Computed values

DFT-r2SCAN gives Ru substituting for Ni at the (011) twin boundary in MnP-type NiSi (1.51 solute atoms per nm²) (remark: not checked against measurements) an E$_{seg}$ at the most stable site vs. the same site type in bulk NiSi (negative if bound) of -0.07 eV. BEEF-vdW + harmonic transition-state theory on rescaled rev-vdW-DF2 geometries and vibrations predicts that outward diffusion of F at the Si-terminated PtSi(011) surface (axes b < a < c, 1.3 F atoms/nm², from its most stable site 2.37 to 4.73 Å deep to that up to 2.37 Å deep) (remark: not checked against measurements) has a log₁₀[k(200 °C)/s⁻¹] of 0.8, a log₁₀[k(300 °C)/s⁻¹] of 2.9 and a log₁₀[k(400 °C)/s⁻¹] of 4.4. rev-vdW-DF2 predicts that the band of the O-H stretch of OH bonded to two La (one mode per cell) at the reacting site after the step O-H* + HfCl4 → O-HfCl3* + HCl on (0001)-oriented hexagonal La$_{2}$O$_{3}$ with a hydroxylated surface (OH coverage: 10.0 nm⁻²) (1.2 nm² cell) (remark: one of several forms of this termination; the product may have lower forms) has a d$_{avg}$ of the bonds involved in the stretching mode of 0.971 Å. DFT-HSE06 predicts that Sb replacing Y in cubic yttrium oxide (space group No. 206) (in its lowest form at each charge) (remark: not checked against measurements) has an Ω$_{rel}$ at q = 0 of 2.4 Å³, a slope of the defect formation energy versus biaxial strain in the (001) plane (tensile positive) for charge state 0 of -23 meV/%, a dE_f/dε for uniaxial stress ∥ [110] (ε > 0 in tension, q = 0, min. over orientations) of -11 meV/% and a rate of change of the formation energy with uniaxial-stress tensile strain along [110], q = 0, highest value over orientations of -8 meV/%. HSE06 ΔSCF on r²SCAN+rVV10 geometries predicts that a surface Ga atom (bonded to 3 As, and to Cl of the adsorbate; 0.2 Å below the adsorbate-free surface's top heavy atom) beside reacted Cl2 (split into Cl (on As) and Cl (on Ga)) on bare GaAs (110) substrate (coverage 0.74 per nm²) (remark: its lab check passed, but had no case like this; other products may be lower) has a Ga 2p3/2 CLS relative to the substrate component of 0.15 eV. RPBE predicts that Ir diffusion along the Σ5 (310)[001] symmetric tilt grain boundary in fcc Rh (remark: the same calculation in r2SCAN missed its lab check) has an energy of the segregated solute minus that at its most stable site in bulk Rh of -0.04 eV. harmonic transition-state theory on r²SCAN+rVV10//rev-vdW-DF2 gives AlCl3* → AlCl2* + Cl* on Al3Ti(110), Al-terminated, 8.6 CH3 nm⁻² precoverage (1.4 nm² cell) (remark: the same calculation in rev-vdW-DF2 missed its lab check on clean surfaces' barriers; the surface itself rearranges; the layer rearranges into a lower form than its reference; an adsorbed state may be short-lived; the layer has a lower arrangement that the search missed; the barrier may be far too high, as the path may not begin at the reactant's lowest pose; counts from the reactant's rearranged layer; the top may be too high, as its layer is in a higher form than the reactant's; the layer is metastable; only an estimate, as no saddle converged; may be too fast, as any rise to the separated fragments isn't counted) a base-10 logarithm of the forward reaction rate constant in s⁻¹ at 200 °C of -8.8, a base-10 logarithm of the forward reaction rate constant in s⁻¹ at 300 °C of -5.3 and a base-10 logarithm of the forward reaction rate constant in s⁻¹ at 400 °C of -2.8. DFT-PBEsol predicts that Co_3 on clean RuAl(110) (lowest flat-lying form) has a shortest Co-Co internuclear distance in the cluster of 2.27 Å, a minimum distance to surface Ru atoms of 2.33 Å, a q$_{B}$(cluster) of -0.58 e, a net Hirshfeld spin moment of the cluster of 5.7 μ_B and a cluster adhesion energy referenced to the unrelaxed gas-phase cluster in its supported shape (positive means bound) of 9.30 eV. ωB97X-D3(BJ) gives the reactant-complex minimum on the gas-phase potential energy surface for the protolysis In(CH$_{3}$)$_{3}$ + CH$_{3}$C(O)OH → In(CH$_{3}$C(O)O)(CH$_{3}$)$_{2}$ + CH$_{4}$ (singlet) a H–C distance (bond formed in the reaction) of 2.04 Å and a Mayer bond order for the hydrogen–carbon bond established in the course of the reaction of 0.10. DFT-r2SCAN gives a Zn atom (bonded to 4 O and 1 H; to 4 O without the defect; 1.93 Å from the defect) at an O vacancy holding two H (charge 0; as two H on metals; the missing O was bonded to 2 Ga and 2 Zn; nearest metals Ga at 2.2 Å, Ga at 2.4 Å, Zn at 2.5 Å, Zn at 2.6 Å and Ga at 3.6 Å) in amorphous ternary oxide containing gallium and zinc in a mole ratio of 2 to 1 (remark: not checked against measurements; a learned potential made the glass; with the core hole its sign may differ) a ΔE$_{B}$(Zn 1s, initial state) with respect to the pristine-film Zn average of -0.50 eV and an initial-state contribution to the Zn 1s binding energy shift, referenced to the same atom with no defect present of -0.23 eV. optB88-vdW//rev-vdW-DF2 predicts that the reaction AlH3(N(CH3)3)* → AlH3* + N(CH3)3* on Al-terminated γ-TiAl(110) precovered with 7.3 Br per nm² (1.37 nm² cell) (remark: the same calculation in rev-vdW-DF2 missed its lab check on clean surfaces' barriers; the layer has a lower arrangement that the search missed; the barrier may be too high, as the path starts above the reactants' lowest state; the saddle has no imaginary mode on a rigid slab; the surface itself rearranges; counts from the reactant's rearranged layer; the top may be too high, as its layer is in a higher form than the reactant's; may include a further rebuilding of the surface) has an E$_{TS}$(covered) − E$_{TS}$(clean), both relative to the gas phase of 0.01 eV. HSE06 on r²SCAN geometries predicts that Ta_Ge-doped rutile-type GeO$_{2}$ (P42/mnm) at 4.17% Ge-site occupancy (1.5×10^21 cm^-3) (periodic array of neutral dopants, at the undoped r2SCAN lattice, no spin-orbit coupling) (remark: not checked against measurements) has a centroid of the second-lowest minority-spin Ta d band in the conduction band, measured from the valence band maximum of 6.91 eV, a minimum of the second-lowest minority-spin Ta d-derived conduction-band level relative to the valence band maximum of 6.82 eV, an E$_{max}$ of the second-lowest minority-spin Ta d level in the CB, referenced to the valence band maximum of 6.97 eV, a filling of the second-lowest minority-spin Ta d level in the conduction band of 0.0 % and a Ta character of the second-lowest minority-spin Ta-d level in the CB of 72 %. DFT-PBEsol gives $\mathrm{Mg_{i}}$ diffusion in fluorite calcium fluoride (path: the lowest for long-range travel, charge +2) (remark: a rival form or path lies close; not checked against measurements) a ΔP$_{min}$, lowest principal value of the transition-state elastic dipole tensor less the orientational average of the ground-state one (P > 0 for expansion) of 2.3 eV, an intermediate principal component of the activation elastic dipole, saddle point minus orientation-averaged ground state (positive if it expands the crystal) of 9.4 eV and a largest principal value of the saddle-point elastic dipole tensor relative to the orientationally averaged ground-state dipole tensor (positive for lattice expansion) of 10.1 eV. DFT-r2SCAN predicts that interstitial H near the interfaces of the HfO$_{2}$/SiO$_{2}$ stack on Si(110) (3.4 Å into the Si from interface 1, the upper (110) face of Si against SiO2, bonded to 2 Si at charge +1, bonded to 1 Si at charge -1) (remark: one site in one model; shallow levels aren't counted; its depth differs with its charge) has a thermodynamically stable charge state with the Fermi level at the Si valence band maximum of 1 e and a thermodynamically stable charge state for E$_{F}$ at the Si CBM of -1 e. r²SCAN on HSE06 geometries predicts that the complex formed by F replacing O and C replacing Al in α-alumina (space group No. 167) (charge +1, spin 1/2, about C1 symmetry, nucleus: Al with 6 O at 1.77 to 2.15 Å, 3.12 Å from the atom with the most spin) (remark: the isotropic part lacks core polarization) has an isotropic hyperfine parameter a for ²⁷Al of 16.2 MHz and a ²⁷Al dipolar hyperfine coupling b (A$_{∥}$ = a$_{iso}$ + 2b) of 1.47 MHz. DFT-PBEsol predicts that interstitial N in PtAl$_{2}$ (platinum dialuminide) (space group No. 225) (having pushed one Pt off its site) (remark: not checked against measurements; a lower pair with a displaced host atom isn't counted) has a formation energy relative to the most stable N site in the extreme Pt-rich limit, where a native defect has zero formation energy of 0.00 eV, a formation energy relative to the most stable N site in the extreme Al-rich limit, where a native defect has zero formation energy of 0.89 eV and an E$_{f}$ − E$_{f}$,min for N sites at mid-range chemical potentials of 0.30 eV.